Calculated properties

- hydroxylated monoclinic ZrO2(-111) surface (4.5 bridging OH/nm²), C atom (in C6H17HfN2O; bonded to 2 H, N and C; one of 2 alike) of the adsorbed product of the step O-Hf(NEtMe)3* + H2O → O-Hf(NEtMe)2(OH)* + HNEtMe (earlier: Hf(NEtMe)4 binds at O-H and loses NEtMe as HNEtMe), coverage 0.75 × 10¹⁴ cm⁻²: PBEsol ΔSCF on r2SCAN+rVV10 geometries (remark: its lab check passed, but had no case like this; the product may have lower forms) C 1s binding energy (referenced to the vacuum level of the adsorbate-free surface, calibrated to one measured line) 290.36 eV
- TiN(111) with NH adsorbed at 100% of the lattice positions that the next N atoms would occupy, C atom (in C2H6Al; bonded to 3 H and Al; one of 2 alike) of the adsorbed product of the step N-H* + AlMe3 → N-AlMe2* + CH4, coverage 1.08 × 10¹⁴ cm⁻²: r2SCAN ΔSCF on r2SCAN+rVV10 geometries (remark: its lab check passed, but had no case like this; an idealized termination; the product may have lower forms; the hole is probably overscreened in this small cell) C 1s core-level binding energy (CLBE, Fermi-level reference, aligned to one measured peak) 283.97 eV
- hydroxylated wurtzite ZnO(0001), with 5.6 bridging OH per nm², C atom (in C2H5Zn; bonded to 3 H and C) of reacted ZnEt2 (split into C2H5Zn (on O) and C2H5 (on Zn)), coverage 0.92 per nm²: r2SCAN ΔSCF on r2SCAN+rVV10 geometries (remark: its lab check passed, but had no case like this; the slab has an unscreened polarization field; the slab's own field lowers the top's lines by roughly 0.2 eV against the substrate's; other products may be lower) C 1s binding energy (referenced to the vacuum level of the adsorbate-free surface, calibrated to one measured line) 288.08 eV
- fluorinated rutile-type TiO2(110) with 5.2 F/nm² in on-top sites and 5.2 F/nm² in bridge sites, C atom (bonded to 3 H and O) of intact adsorbed MeOH, coverage 0.87 × 10¹⁴ cm⁻²: r2SCAN ΔSCF on r2SCAN+rVV10 geometries (remark: its lab check passed, but had no case like this; one of several forms of this termination; the surface is metastable, as it has a lower form) C 1s binding energy (referenced to the vacuum level of the adsorbate-free surface, calibrated to one measured line) 292.93 eV
- surface-hydroxylated bixbyite-structured Y2O3(111) bearing 3.1 bridge-bonded OH per nm², C atom (in C2H5Zn; bonded to 2 H, C and Zn) of the adsorbed product of the step O-H* + ZnEt2 → O-ZnEt* + C2H6, coverage 0.52 × 10¹⁴ cm⁻²: r2SCAN ΔSCF on r2SCAN+rVV10 geometries (remark: its lab check passed, but had no case like this; the product may have lower forms) C 1s binding energy (referenced to the vacuum level of the adsorbate-free surface, calibrated to one measured line) 288.04 eV
- amorphous HfO2 with 6.7 OH per nm², C atom (bonded to 2 F, and to O and Hf of the surface) of intact adsorbed CF2, coverage 0.84 per nm²: r2SCAN ΔSCF on r2SCAN+rVV10 geometries (remark: its lab check passed, but had no case like this; one small patch, and a learned potential made the glass; partly dissociated, with a bond stretched by over 18%; at best metastable, as a reacted form is lower; a bond of the surface opens) C 1s binding energy (referenced to the vacuum level of the adsorbate-free surface, calibrated to one measured line) 292.98 eV
- bare CoSi2(111), ending in a Si-Co-Si trilayer, C atom (bonded to 3 C and O) of intact adsorbed tBuOH, coverage 0.91 per nm²: PBEsol ΔSCF on r2SCAN+rVV10 geometries (remark: its lab check passed, but had no case like this) C 1s core-level binding energy (CLBE, Fermi-level reference, aligned to one measured peak) 286.98 eV
- H–Si(100)(2×1) with one Si–H bond per dimer atom, C atom (in C8H18N2Ni; bonded to 3 H and C; C-C 1.52 Å; one of 4 alike) of the adsorbed product of the step Si-H* + Ni(iPr-amd)2 → Si-Ni(iPr-amd)* + HiPr-amd (iPr-amd = N,N'-diisopropylacetamidinato), coverage 0.85 × 10¹⁴ cm⁻²: HSE06 ΔSCF on r2SCAN+rVV10 geometries (remark: its lab check passed, but had no case like this; the product may have lower forms) C 1s binding energy (referenced to the vacuum level of the adsorbate-free surface, calibrated to one measured line) 289.55 eV
- Ru(0001), with a quarter layer of O in hcp hollows (2×2), C atom (in C2H6In; bonded to 3 H and In; one of 2 alike) of the adsorbed product of the step InMe3 → InMe2* + Me*, coverage 0.99 per nm²: PBEsol ΔSCF on r2SCAN+rVV10 geometries (remark: its lab check passed, but had no case like this; the product may have lower forms) C 1s core-level binding energy (CLBE, Fermi-level reference, aligned to one measured peak) 284.37 eV
- beta-Si3N4 (0001) (clean surface), C atom (bonded to N and 3 C; C-N 1.51 Å, C-C 1.52 to 1.53 Å) of intact adsorbed SiH2(NHtBu)2, coverage 0.67 × 10¹⁴ cm⁻²: r2SCAN ΔSCF on r2SCAN+rVV10 geometries (remark: its lab check passed, but had no case like this; the surface is metastable, as it has a lower form; partly dissociated, with a bond stretched by over 18%; at best metastable, as a reacted form is lower) C 1s binding energy (referenced to the vacuum level of the adsorbate-free surface, calibrated to one measured line) 291.63 eV
- hydroxylated α-Al2O3(0001) (15.3 bridging OH/nm²), C atom (in a molecule with no bond to the surface; bonded to 2 H, N and C; one of 2 alike) of intact adsorbed SiMe3(NEt2), coverage 0.73 × 10¹⁴ cm⁻²: PBEsol ΔSCF on r2SCAN+rVV10 geometries (remark: its lab check passed, but had no case like this) C 1s binding energy (referenced to the vacuum level of the adsorbate-free surface, calibrated to one measured line) 290.02 eV
- (101) face of alpha-cristobalite SiO2 carrying 4.9 hydroxyls per square nanometre as single silanols, C atom (in a molecule with no bond to the surface; bonded to 3 H and C; one of 3 alike) of intact adsorbed B(OEt)3, coverage 0.61 × 10¹⁴ cm⁻²: PBEsol ΔSCF on r2SCAN+rVV10 geometries (remark: its lab check passed, but had no case like this) C 1s binding energy (referenced to the vacuum level of the adsorbate-free surface, calibrated to one measured line) 290.70 eV
- bare θ-TaN(0001), ending in Ta, C atom (in C4H12NSi; bonded to 3 H and Si, and to Ta of the surface) of reacted SiMe2(NMe2)2 (split into C4H12NSi (on Ta) and C2H6N (on Ta)), coverage 1.12 × 10¹⁴ cm⁻²: RPBE ΔSCF on r2SCAN+rVV10 geometries (remark: its lab check passed, but had no case like this; the surface is metastable, as it has a lower form; other products may be lower) C 1s core-level binding energy (CLBE, Fermi-level reference, aligned to one measured peak) 283.83 eV
- hydroxylated hexagonal La2O3(0001) (10.0 OH/nm²), C atom (in C12H29N3Ta; bonded to 2 H, N and C; 4.0 Å above the adsorbate-free surface's top heavy atom) of the adsorbed product of the step O-H* + Ta(NtBu)(NEt2)3 → O-Ta(NtBu)(NEt2)2* + HNEt2, coverage 0.83 × 10¹⁴ cm⁻²: HSE06 ΔSCF on r2SCAN+rVV10 geometries (remark: its lab check passed, but had no case like this; one of several forms of this termination; the surface is metastable, as it has a lower form; the product may have lower forms; a little less sure, as it converged slowly) C 1s binding energy (referenced to the vacuum level of the adsorbate-free surface, calibrated to one measured line) 289.14 eV
- bare GaN(10-10), C atom (in C6O5W; bonded to O and W; one of 4 alike) of reacted W(CO)6 (split into C6O5W (on Ga and N) and O (on Ga)), coverage 1.01 per nm²: PBEsol ΔSCF on r2SCAN+rVV10 geometries (remark: its lab check passed, but had no case like this; other products may be lower; less sure, as electrons probably drifted into a level that the hole pulls down) C 1s binding energy (referenced to the vacuum level of the adsorbate-free surface, calibrated to one measured line) 291.83 eV
- clean W(110), C atom (bonded to 3 F and C) of intact adsorbed CF3COOH, coverage 0.88 × 10¹⁴ cm⁻²: RPBE ΔSCF on r2SCAN+rVV10 geometries (remark: its lab check passed, but had no case like this) C 1s core-level binding energy (CLBE, Fermi-level reference, aligned to one measured peak) 291.48 eV
- bare GaAs(110), C atom (bonded to H and 2 O) of intact adsorbed HCOOH, coverage 0.74 per nm²: PBEsol ΔSCF on r2SCAN+rVV10 geometries (remark: its lab check passed, but had no case like this; less sure, as electrons probably drifted into a level that the hole pulls down) C 1s binding energy (referenced to the vacuum level of the adsorbate-free surface, calibrated to one measured line) 293.17 eV
- clean Ir(111), C atom (in C2H5N; bonded to 3 H and N) of the adsorbed product of the step NMe2* → MeN=CH2* + H* (earlier: NMe2 is adsorbed alone), coverage 0.98 × 10¹⁴ cm⁻²: r2SCAN ΔSCF on r2SCAN+rVV10 geometries (remark: its lab check passed, but had no case like this; the product may have lower forms) C 1s core-level binding energy (CLBE, Fermi-level reference, aligned to one measured peak) 284.91 eV
- bare, unpassivated (111) Cu2O, C atom (bonded to H and 2 C, and to Cu of the surface) of intact adsorbed hexafluoroacetylacetone (enol), coverage 0.81 × 10¹⁴ cm⁻²: HSE06 ΔSCF on r2SCAN+rVV10 geometries (remark: its lab check passed, but had no case like this; another termination may be more stable; the surface is metastable, as it has a lower form; includes a rearrangement of the slab; at best metastable, as a reacted form is lower) C 1s binding energy (referenced to the vacuum level of the adsorbate-free surface, calibrated to one measured line) 289.65 eV
- clean Mo(110), C atom (bonded to 3 H and C; C-C 1.52 Å) of intact adsorbed Hf(OEt)4, coverage 0.65 × 10¹⁴ cm⁻²: PBEsol ΔSCF on r2SCAN+rVV10 geometries (remark: its lab check passed, but had no case like this; a charge-transfer final state, so the main line may lie higher) C 1s core-level binding energy (CLBE, Fermi-level reference, aligned to one measured peak) 284.83 eV
- bare NiSi(010), in the setting Pnma, whose b is the shortest axis, C atom (bonded to 2 H, N and C; one of 6 alike) of intact adsorbed Ta(NtBu)(NEt2)3, coverage 0.44 per nm²: PBEsol ΔSCF on r2SCAN+rVV10 geometries (remark: its lab check passed, but had no case like this; the thin slab distorts; the surface is metastable, as it has a lower form) C 1s core-level binding energy (CLBE, Fermi-level reference, aligned to one measured peak) 286.26 eV
- hydroxyl-covered β-Ga2O3(010) slab with 5.8 terminal and 5.8 bridging OH per nm² of surface, C atom (in C2H5O; bonded to 2 H, O and C) of the adsorbed product of the step OH* + EtOH → OEt* + H2O, coverage 0.73 × 10¹⁴ cm⁻²: HSE06 ΔSCF on r2SCAN+rVV10 geometries (remark: its lab check passed, but had no case like this; the product may have lower forms) C 1s binding energy (referenced to the vacuum level of the adsorbate-free surface, calibrated to one measured line) 290.99 eV
- amorphous InGaZnO4 with 6.9 OH per nm², C atom (in C4H13N2OTi; bonded to 3 H and N; one of 4 alike) of the adsorbed product of the step O-Ti(NMe2)3* + H2O → O-Ti(NMe2)2(OH)* + HNMe2 (earlier: Ti(NMe2)4 binds at O-H and loses NMe2 as HNMe2), coverage 0.86 per nm²: HSE06 ΔSCF on r2SCAN+rVV10 geometries (remark: its lab check passed, but had no case like this; one small patch, and a learned potential made the glass; the surface is metastable, as it has a lower form; the product may have lower forms) C 1s binding energy (referenced to the vacuum level of the adsorbate-free surface, calibrated to one measured line) 290.55 eV
- clean Cu(100), C atom (bonded to O and Mo, and to 2 Cu of the surface; one of 2 alike) of intact adsorbed Mo(CO)6, coverage 0.99 × 10¹⁴ cm⁻²: r2SCAN ΔSCF on r2SCAN+rVV10 geometries (remark: its lab check passed, but had no case like this; at best metastable, as a reacted form is lower) C 1s core-level binding energy (CLBE, Fermi-level reference, aligned to one measured peak) 285.33 eV
- clean Pt(111), C atom (in CH3; bonded to 3 H, and to Pt of the surface; one of 2 alike) of reacted InMe3 (split into CH3In (on Pt) and 2 × CH3 (on Pt)), coverage 0.94 × 10¹⁴ cm⁻²: RPBE ΔSCF on r2SCAN+rVV10 geometries (remark: its lab check passed, but had no case like this; other products may be lower) C 1s core-level binding energy (CLBE, Fermi-level reference, aligned to one measured peak) 283.10 eV
- clean Co(0001), C atom (bonded to 2 H and 2 C; one of 2 alike) of intact adsorbed butanal, coverage 1.19 × 10¹⁴ cm⁻²: PBEsol ΔSCF on r2SCAN+rVV10 geometries (remark: its lab check passed, but had no case like this; the hole is probably overscreened in this small cell; a charge-transfer final state, so the main line may lie higher) C 1s core-level binding energy (CLBE, Fermi-level reference, aligned to one measured peak) 284.92 eV
- bare, unpassivated (110) In0.5Ga0.5As, C atom (bonded to H and 2 O) of intact adsorbed HCOOH, coverage 0.69 × 10¹⁴ cm⁻²: HSE06 ΔSCF on r2SCAN+rVV10 geometries (remark: its lab check passed, but had no case like this; the alloy is an ordered stand-in; less sure, as electrons probably drifted into a level that the hole pulls down) C 1s binding energy (referenced to the vacuum level of the adsorbate-free surface, calibrated to one measured line) 293.72 eV
- bare 4H-SiC(11-20), surface C atom (bonded to 3 Si, and to C of the adsorbate; level with the adsorbate-free surface's top heavy atom) beside intact adsorbed acetylacetone (enol), coverage 0.93 per nm²: PBEsol ΔSCF on r2SCAN+rVV10 geometries (remark: at best metastable, as a reacted form is lower) C 1s binding energy (referenced to the vacuum level of the adsorbate-free surface, calibrated to one measured line) 288.50 eV, C 1s binding energy shift relative to the substrate peak 0.40 eV
- amorphous Ta2O5 bearing 4.7 OH groups per square nanometer, C atom (in C7H12NOZr; bonded to H, 2 C and Zr; one of 5 alike) of the adsorbed product of the step O-Zr(C5H5)(NMe2)2* + H2O → O-Zr(C5H5)(NMe2)(OH)* + HNMe2 (earlier: ZrCp(NMe2)3 binds at O-H and loses NMe2 as HNMe2), coverage 0.79 × 10¹⁴ cm⁻²: r2SCAN ΔSCF on r2SCAN+rVV10 geometries (remark: its lab check passed, but had no case like this; one small patch, and a learned potential made the glass; the surface is metastable, as it has a lower form; the product may have lower forms) C 1s binding energy (referenced to the vacuum level of the adsorbate-free surface, calibrated to one measured line) 289.75 eV
- bare AlN(10-10), C atom (in C2H6N; bonded to 3 H and N; C-N 1.42 Å) of the adsorbed product of the step Ti(NMe2)4 → Ti(NMe2)3* + NMe2*, coverage 1.08 per nm²: HSE06 ΔSCF on r2SCAN+rVV10 geometries (remark: its lab check passed, but had no case like this; the product may have lower forms) C 1s binding energy (referenced to the vacuum level of the adsorbate-free surface, calibrated to one measured line) 290.60 eV
- adsorbate-free Ge(100) with buckled Ge-Ge dimers in a p(2×2) arrangement, C atom (in C6H18N3Zr; bonded to 3 H and N; C-N 1.47 Å) of the adsorbed product of the step Zr(NMe2)4 → Zr(NMe2)3* + NMe2*, coverage 0.78 × 10¹⁴ cm⁻²: HSE06 ΔSCF on r2SCAN+rVV10 geometries (remark: its lab check passed, but had no case like this; the product may have lower forms) C 1s binding energy (referenced to the vacuum level of the adsorbate-free surface, calibrated to one measured line) 290.92 eV
- clean Ta(110), C atom (in C14H17Ru; bonded to H and 2 C, and to 2 Ta of the surface) of reacted Ru(EtCp)2 (split into C14H17Ru (on Ta) and H (on Ta)), coverage 0.81 × 10¹⁴ cm⁻²: RPBE ΔSCF on r2SCAN+rVV10 geometries (remark: its lab check passed, but had no case like this; other products may be lower) C 1s core-level binding energy (CLBE, Fermi-level reference, aligned to one measured peak) 284.36 eV